Computed values

Q: What does r2SCAN meta-GGA give for Ni₅Pt₃CoFe₃ [No. 25] (remark: doubtful: it includes the strain energy of another functional's geometry)?
A: The formation energy is -0.23 eV/atom.

Task: estimate the DFT (PBE) result for NbTaAl₂O₈ [No. 30] (remark: doubtful: it includes the strain energy of another functional's geometry).
Answer: formation energy -2.87 eV/atom

Q: What does DFT-LDA give for Zr₂HfS₃Se₃ [No. 156] (remark: doubtful: it includes the strain energy of another functional's geometry)?
A: The formation energy is -1.51 eV/atom.

Task: estimate the DFT (PBE) result for Ba2ScNbO6 [P4/mmm] (remark: doubtful: it includes the strain energy of another functional's geometry).
Answer: formation energy -3.07 eV/atom

Q: What does r2SCAN meta-GGA give for TiO₂ [No. 154]?
A: The formation energy is -3.19 eV/atom.
Experimentally, TiO2 (phase not stated) has a formation enthalpy of -939.7 kJ/mol, or -3.246 eV/atom (298.15 K).

Q: What does PET-MAD-S 1.6 (machine-learned potential) give for Mo₂WN₃ [No. 12]?
A: The formation energy is -0.45 eV/atom.

Task: estimate the DFT-LDA result for Ga₂Te₃ [No. 9].
Answer: formation energy -0.25 eV/atom
Measurements on Ga2Te3 (α, F-43m) find a formation enthalpy of -239 kJ/mol.

Q: What does r2SCAN meta-GGA give for PbZnLa₂O₆ [No. 123] (remark: doubtful: it includes the strain energy of another functional's geometry)?
A: The formation energy is -2.30 eV/atom.

Task: estimate the MS2 result for ordered Hf₀.₅Ti₀.₅N [No. 12] (remark: doubtful: it includes the strain energy of another functional's geometry).
Answer: formation energy -1.83 eV/atom

Task: estimate the DFT (PBE) result for chlorargyrite (AgCl) (P21/m before relaxation).
Answer: formation energy -0.50 eV/atom
Measurements on AgCl (Fm-3m) find a formation enthalpy of -30.36 kcal/mol (298.15 K).

Task: estimate the r2SCAN meta-GGA result for NaKMnF4 [I4mm] (remark: doubtful: it includes the strain energy of another functional's geometry).
Answer: formation energy -2.92 eV/atom

Task: estimate the vdW-DF-C09 result for Ni₂YB₂C [No. 139] (remark: doubtful: it includes the strain energy of another functional's geometry).
Answer: formation energy -0.59 eV/atom